Task: estimate the HSE06 on r²SCAN+rVV10 geometries result for HfO₂ with the monoclinic P21/c structure and dual cation substitution by Al (6.25%) and W (3.12%) (no applied stress, one SQS realization with cell contents Hf₂₉Al₂WO₆₄) (remark: not checked against measurements).
Answer: energy relative to the polar orthorhombic Pca2_1 phase -65.8 meV per formula unit

Task: estimate the r²SCAN+rVV10 result for HfO₂ with the monoclinic P21/c structure and dual cation substitution by Y (3.12%) and V (3.12%) (no applied stress, one SQS realization with cell contents Hf₃₀YVO₆₄) (remark: not checked against measurements).
Answer: energy relative to the polar orthorhombic Pca2_1 phase -37.3 meV per formula unit

Task: estimate the DFT (PBEsol) result for monoclinic (P21/c) Hf0.5Zr0.5O2 with La on 6.25% of the cation sites, compensating vacancies on 1.56% of the O sites and uncompensated vacancies on 1.56% of the O sites (stress-free, one quasi-random Hf15Zr15La2O62 cell) (remark: not checked against measurements).
Answer: energy relative to the polar orthorhombic Pca2_1 phase -26.1 meV per formula unit

Q: What does HSE06 on r²SCAN+rVV10 geometries give for barium- and niobium-codoped Hf₀.₅Zr₀.₅O₂, space group Pbcn (No. 60), cation-site fractions 6.25% Ba and 12.5% Nb (no applied stress, one SQS realization with cell contents Hf₁₃Zr₁₃Nb₄Ba₂O₆₄) (remark: not checked against measurements)?
A: The energy relative to the polar orthorhombic Pca2_1 phase is -46.6 meV per formula unit.

Q: What does DFT (r2SCAN) give for Tm:Hf₀.₅Zr₀.₅O₂ in the antipolar Pbca phase, 18.8 cation% Tm, with compensating V_O on 4.69% of O sites (no applied stress, one SQS realization with cell contents Hf₁₃Zr₁₃Tm₆O₆₁) (remark: not checked against measurements; the polar phase is strongly distorted; a more distorted form of the stress-free antipolar phase is lower)?
A: The energy relative to the polar orthorhombic Pca2_1 phase is -1.2 meV per formula unit.

Task: estimate the r²SCAN+rVV10 result for Hf₀.₅Zr₀.₅O₂ with the monoclinic P21/c structure and dual cation substitution by Sr (3.12%) and Ta (6.25%) (no applied stress, one SQS realization with cell contents Zr₁₅Hf₁₄Ta₂SrO₆₄) (remark: not checked against measurements).
Answer: energy relative to the polar orthorhombic Pca2_1 phase -33.7 meV per formula unit

Task: estimate the r²SCAN+rVV10 result for monoclinic (P21/c) HfO2 with Sr on 6.25% of the cation sites and Mo on 6.25% of the cation sites (stress-free, one quasi-random Hf28Sr2Mo2O64 cell) (remark: not checked against measurements).
Answer: energy relative to the polar orthorhombic Pca2_1 phase -21.4 meV per formula unit

Task: estimate the DFT (r2SCAN) result for monoclinic (P21/c) ZrO2 with Sr on 3.12% of the cation sites and Nb on 6.25% of the cation sites (stress-free, one quasi-random Zr29Nb2SrO64 cell) (remark: not checked against measurements).
Answer: energy relative to the polar orthorhombic Pca2_1 phase -43.3 meV per formula unit

Task: estimate the r²SCAN+rVV10 result for tetragonal (P42/nmc) HfO2 with Gd on 12.5% of the cation sites and F on 6.25% of the anion sites (stress-free, one quasi-random Hf28Gd4O60F4 cell) (remark: this method missed its lab check; the tetragonal cell is distorted, and is tetragonal only on average).
Answer: energy relative to the polar orthorhombic Pca2_1 phase 31.7 meV per formula unit

Task: estimate the DFT (LDA) result for La,Sc-codoped m-ZrO₂ (P21/c), 3.12% La and 3.12% Sc per cation site, compensating V_O on 1.56% of O sites (no applied stress, one SQS realization with cell contents Zr₃₀LaScO₆₃) (remark: not checked against measurements).
Answer: energy relative to the polar orthorhombic Pca2_1 phase -24.9 meV per formula unit

Task: estimate the DFT (r2SCAN) result for tetragonal (P42/nmc) Hf₀.₂₅Zr₀.₇₅O₂ doped with 3.12 at.% Ge (cation basis) (no applied stress, one SQS realization with cell contents Zr₂₄Hf₇GeO₆₄) (remark: the same calculation in r2SCAN+rVV10 missed its lab check).
Answer: energy relative to the polar orthorhombic Pca2_1 phase 13.6 meV per formula unit

Q: What does r²SCAN+rVV10 give for Hf₀.₂₅Zr₀.₇₅O₂ with the monoclinic P21/c structure, Ga acceptors on 12.5% of the cation sublattice, O-site vacancies (3.12%) providing charge compensation (no applied stress, one SQS realization with cell contents Zr₂₁Hf₇Ga₄O₆₂) (remark: not checked against measurements; the polar phase is strongly distorted)?
A: The energy relative to the polar orthorhombic Pca2_1 phase is -32.5 meV per formula unit.

Q: What does DFT (PBEsol) give for antipolar orthorhombic (Pbca) HfO2 with S on 1.56% of the anion sites (stress-free, Hf32O63S cell) (remark: not checked against measurements)?
A: The energy relative to the polar orthorhombic Pca2_1 phase is -18.6 meV per formula unit.

Q: What does r²SCAN+rVV10 give for antipolar orthorhombic (Pbca) ZrO2 with V on 6.25% of the cation sites and N on 3.12% of the anion sites (stress-free, one quasi-random Zr30V2O62N2 cell) (remark: not checked against measurements)?
A: The energy relative to the polar orthorhombic Pca2_1 phase is -1.3 meV per formula unit.

Q: What does DFT (r2SCAN) give for tetragonal (P42/nmc) HfO2 with Ba on 6.25% of the cation sites and Nb on 12.5% of the cation sites (stress-free, one quasi-random Hf26Nb4Ba2O64 cell) (remark: the same calculation in r2SCAN+rVV10 missed its lab check; the tetragonal cell is distorted, and is tetragonal only on average)?
A: The energy relative to the polar orthorhombic Pca2_1 phase is -0.8 meV per formula unit.

Q: What does DFT (PBEsol) give for HfO₂ with the monoclinic P21/c structure and dual cation substitution by Mg (3.12%) and Ta (6.25%) (no applied stress, one SQS realization with cell contents Hf₂₉Ta₂MgO₆₄) (remark: not checked against measurements)?
A: The energy relative to the polar orthorhombic Pca2_1 phase is -59.3 meV per formula unit.

Task: estimate the HSE06 on r²SCAN+rVV10 geometries result for ZrO₂ with the monoclinic P21/c structure and dual cation substitution by Sc (6.25%) and Mo (3.12%) (no applied stress, one SQS realization with cell contents Zr₂₉Sc₂MoO₆₄) (remark: not checked against measurements).
Answer: energy relative to the polar orthorhombic Pca2_1 phase -59.2 meV per formula unit

Task: estimate the DFT (r2SCAN) result for tetragonal (P42/nmc) Hf0.25Zr0.75O2 with Mg on 3.12% of the cation sites and compensating vacancies on 1.56% of the O sites (stress-free, one quasi-random Zr24Hf7MgO63 cell) (remark: the same calculation in r2SCAN+rVV10 missed its lab check).
Answer: energy relative to the polar orthorhombic Pca2_1 phase 30.7 meV per formula unit

Task: estimate the DFT (r2SCAN) result for Hf₀.₅Zr₀.₅O₂ with the monoclinic P21/c structure and dual cation substitution by Ca (6.25%) and Ta (12.5%) (no applied stress, one SQS realization with cell contents Hf₁₃Zr₁₃Ta₄Ca₂O₆₄) (remark: not checked against measurements).
Answer: energy relative to the polar orthorhombic Pca2_1 phase -67.5 meV per formula unit

Q: What does HSE06 on r²SCAN+rVV10 geometries give for HfO₂ with the monoclinic P21/c structure and dual cation substitution by La (6.25%) and P (6.25%) (no applied stress, one SQS realization with cell contents Hf₂₈La₂P₂O₆₄) (remark: not checked against measurements; the polar phase is strongly distorted)?
A: The energy relative to the polar orthorhombic Pca2_1 phase is -56.5 meV per formula unit.

Task: estimate the HSE06 on r²SCAN+rVV10 geometries result for Ga-doped orthorhombic Pbcn Hf₀.₇₅Zr₀.₂₅O₂ with 12.5% of cation sites doped and charge-compensating O vacancies on 3.12% of O sites (no applied stress, one SQS realization with cell contents Hf₂₁Zr₇Ga₄O₆₂) (remark: not checked against measurements).
Answer: energy relative to the polar orthorhombic Pca2_1 phase 11.4 meV per formula unit

Q: What does DFT (r2SCAN) give for tetragonal (P42/nmc) Hf₀.₇₅Zr₀.₂₅O₂ doped with 3.12 at.% Si (cation basis) (no applied stress, one SQS realization with cell contents Hf₂₃Zr₈SiO₆₄) (remark: the same calculation in r2SCAN+rVV10 missed its lab check; the tetragonal cell is distorted, and is tetragonal only on average)?
A: The energy relative to the polar orthorhombic Pca2_1 phase is 10.3 meV per formula unit.

Task: estimate the DFT (PBEsol) result for Eu:Hf₀.₅Zr₀.₅O₂ in the antipolar Pbca phase, 6.25 cation% Eu, with compensating V_O on 1.56% of O sites (no applied stress, one SQS realization with cell contents Hf₁₅Zr₁₅Eu₂O₆₃) (remark: not checked against measurements).
Answer: energy relative to the polar orthorhombic Pca2_1 phase -9.3 meV per formula unit

Q: What does HSE06 on r²SCAN+rVV10 geometries give for Zn,W co-doped antipolar orthorhombic Pbca ZrO₂ with 3.12% Zn and 3.12% W on the cation sites (no applied stress, one SQS realization with cell contents Zr₃₀ZnWO₆₄) (remark: not checked against measurements)?
A: The energy relative to the polar orthorhombic Pca2_1 phase is -5.3 meV per formula unit.

Task: estimate the DFT (LDA) result for tetragonal ZrO₂ in P42/nmc with Y at 12.5% and Ge at 6.25% of the cation sites and O vacancies at 3.12% of the O sites for charge neutrality (no applied stress, one SQS realization with cell contents Zr₂₆Y₄Ge₂O₆₂) (remark: the same calculation in r2SCAN+rVV10 missed its lab check; the polar phase is strongly distorted).
Answer: energy relative to the polar orthorhombic Pca2_1 phase -66.4 meV per formula unit

Q: What does DFT (r2SCAN) give for lanthanum-doped tetragonal Hf₀.₂₅Zr₀.₇₅O₂ (space group P42/nmc) with La on 6.25% of its cation sites and compensating vacancies on 1.56% of its O sites (no applied stress, one SQS realization with cell contents Zr₂₃Hf₇La₂O₆₃) (remark: the same calculation in r2SCAN+rVV10 missed its lab check; the tetragonal cell has distorted in this method)?
A: The energy relative to the polar orthorhombic Pca2_1 phase is 12.9 meV per formula unit.

Q: What does DFT (PBEsol) give for the tetragonal polymorph of Hf₀.₅Zr₀.₅O₂ (P42/nmc) with 6.25% of its cation sites taken by Mg and 12.5% by Nb (no applied stress, one SQS realization with cell contents Hf₁₃Zr₁₃Nb₄Mg₂O₆₄) (remark: the same calculation in r2SCAN+rVV10 missed its lab check; the tetragonal cell is distorted, and is tetragonal only on average)?
A: The energy relative to the polar orthorhombic Pca2_1 phase is 34.5 meV per formula unit.

Q: What does DFT (LDA) give for cation-anion co-doped m-ZrO₂ (P21/c), La on 6.25% of cation sites, H on 3.12% of anion sites (no applied stress, one SQS realization with cell contents Zr₃₀La₂O₆₂H₂) (remark: not checked against measurements)?
A: The energy relative to the polar orthorhombic Pca2_1 phase is -11.5 meV per formula unit.

Q: What does r²SCAN+rVV10 give for Y,W co-doped antipolar orthorhombic Pbca ZrO₂ with 6.25% Y and 3.12% W on the cation sites (no applied stress, one SQS realization with cell contents Zr₂₉Y₂WO₆₄) (remark: not checked against measurements)?
A: The energy relative to the polar orthorhombic Pca2_1 phase is -14.5 meV per formula unit.

Q: What does HSE06 on r²SCAN+rVV10 geometries give for HfO₂ with the monoclinic P21/c structure and dual cation substitution by Al (6.25%) and Mo (3.12%) (no applied stress, one SQS realization with cell contents Hf₂₉Al₂MoO₆₄) (remark: not checked against measurements)?
A: The energy relative to the polar orthorhombic Pca2_1 phase is -64.9 meV per formula unit.

Q: What does HSE06 on r²SCAN+rVV10 geometries give for Ba,W co-doped antipolar orthorhombic Pbca ZrO₂ with 3.12% Ba and 3.12% W on the cation sites (no applied stress, one SQS realization with cell contents Zr₃₀BaWO₆₄) (remark: not checked against measurements)?
A: The energy relative to the polar orthorhombic Pca2_1 phase is -8.2 meV per formula unit.

Task: estimate the DFT (r2SCAN) result for antipolar o-Hf₀.₅Zr₀.₅O₂ (Pbca) with 1.56% anion-site C doping compensated by V_O on 1.56% of O sites (no applied stress, one SQS realization with cell contents Hf₁₆Zr₁₆CO₆₂) (remark: not checked against measurements).
Answer: energy relative to the polar orthorhombic Pca2_1 phase -9.3 meV per formula unit